Computed values

Mg2Cu3P in R-3m was studied in DFT (PBEsol), where its lowest zone-center optical phonon frequency (negative if imaginary) equals 108.0 cm^-1. ScAu4Al in F-43m was studied in DFT (PBEsol), where its enthalpy of formation equals -0.27 eV atom⁻¹. MgNiO2 in P4/mmm was studied in DFT (LDA) (remark: doubtful), where its enthalpy of formation equals -1.91 eV atom⁻¹. ZnInAsSe in R3m (-1% biaxial strain in the (0001) plane) was studied in DFT (PBEsol), where its atomic volume equals 25.1 A^3/atom. Within optB88-vdW, Rh2AuZn3 in Cmmm is found to have a D(E) averaged from about 0.2 eV below to about 0.2 eV above EF of 0.202 states/eV per atom. Within DFT (r2SCAN), SrZn2In in F-43m is found to have a computed VBM–CBM gap of 0.00 eV. TiWCAs in P63mc was studied in r2SCAN+SOC, where its enthalpy of formation equals -0.56 eV atom⁻¹. NaLa2NbO6 in R3 was studied in DFT (PBEsol), where its hole conductivity effective mass (directional harmonic mean) equals 2.342 m0, its G_VRH equals 44.98 GPa, its E_VRH equals 110.8 GPa, its elastic stiffness constant C11 equals 177.7 GPa, its elastic stiffness constant C12 equals 79.47 GPa and its elastic stiffness constant C13 equals 28.79 GPa. Ta5V in P4/mmm (-3% axial strain in the [110] direction) was studied in hybrid DFT (HSE06), where its computed VBM–CBM gap equals 0.00 eV. Within DFT (LDA), BaSr3Pt4Ni4 in Pmm2 (remark: doubtful: it includes the strain energy of another functional's geometry) is found to have an enthalpy of formation of -0.47 eV atom⁻¹. Rb2MnI4 in I4/mmm was studied in hybrid DFT (HSE06), where its unit-cell parameter a equals 5.841 angstrom, its lattice parameter c equals 18.18 angstrom, its density ρ equals 3.928 g/cm³, its average distance from each atom to its closest neighbor equals 3.125 angstrom, its shortest Rb nearest-neighbour distance equals 3.691 angstrom and its d_max from Rb to its first coordination shell equals 4.147 angstrom. Within BLYP, MgWS4 in P2/c is found to have an atomic volume of 21.9 A^3/atom.